When Ga-doped ZnO (P63mc, 1.39% of Zn sites substituted, 5.9×10²⁰ cm⁻³) (periodically repeated neutral dopants, lattice constants fixed at the undoped r2SCAN values, no SOC) is calculated with LAK on r2SCAN geometries (remark: the same calculation in HSE06 missed its lab check), the ΔE$_{BM}$ (pristine host, rigid-band model, equal electron density) is 0.923 eV, the electron effective mass from the plasma frequency (undoped host, rigid bands, same n) is 0.398 m_0 and the unscreened intraband plasma energy ħω_p of the dopant-free host with the Fermi level rigidly shifted to the same electron density is 1.43 eV.
We ran r2SCAN on C at the B position in BN (space group F$\bar{4}$3m) (charge +1, atom: B with 4 N at 1.55 to 1.60 Å, 2.6 Å from the defect) and found that its ground-state Bader charge of B is 2.20 e and its B Bader charge variation ΔQ with respect to the perfect lattice is 0.01 e.
When the reaction In-O + H2O → In-OH + H-O of one molecule with one In-O bond in a-InGaZnO$_{4}$ (at one 2.27 Å bond picked as typical, with the attacked In bonded to 6 O, and the leaving O to 2 Ga, 1 Zn and 1 In at angles of 95°, 96° and 96° to the bond) is calculated with r2SCAN+rVV10 (remark: barely checked against measurements; a learned potential made the glass; other bonds change too; probably about 0.2 eV too low, to judge by coupled cluster on molecules; the search is unsure in glasses with a metal; includes the molecule's move from another atom, where it may react more easily; the attacked bond doesn't fully break; a higher saddle may lie on the way), the barrier to reaction from the molecule's energetically most favourable state beside the bond is 0.99 eV.
We ran r2SCAN + Boltzmann transport with a constant mean free path on Re$_{3}$P$_{4}$ (space group C2/m) (r2SCAN-relaxed structure, b < c < a) (remark: this method missed its lab check; the mean Hall coefficient's sign depends on the scattering that is assumed; the bands' parts of the mean Hall coefficient nearly cancel, so unequal scattering could change even its sign; so anisotropic that a polycrystal's value can lie far from the mean) and found that its directional mean of the ordinary Hall coefficient for ω$_{cτ}$ ≪ 1 at 295 K (R$_{H}$ < 0 for electrons) is -0.874 ×10⁻¹⁰ m³/C.
When Cl adatom on MnP-type PtSi(010), one per surface cell (in-plane cell area 134 Å²) is calculated with r2SCAN, the d(Si–Cl), mean over bonds between added atoms and substrate is 2.08 Å.
We ran HSE06 on carbon substituting for selenium in a free-standing black-phosphorus-like puckered SnSe monolayer (remark: one charge is never the lowest in HSE06 (negative U); an unsure charge correction; such values missed their lab check) and found that its (−1/−2) thermodynamic transition level above the valence band edge is 0.93 eV, its (−1/−2) thermodynamic transition level below the conduction band edge is 0.67 eV and its vacuum-referenced (-1/-2) charge transition level is -3.84 eV.
When single Ti adatom on a free-standing pristine 1T-ZrS$_{2}$ monolayer is calculated with rev-vdW-DF2 on r2SCAN+rVV10 geometries (remark: not checked against measurements; assumes that the spin changes freely), the through-plane migration barrier across the sheet from the landing site is 2.46 eV.
We ran HSE06 on interstitial Li in diamond-cubic Ge (space group Fd-3m) (charge +1) and found that its Li self-force constant (same in all directions) is 2.9 eV/Å².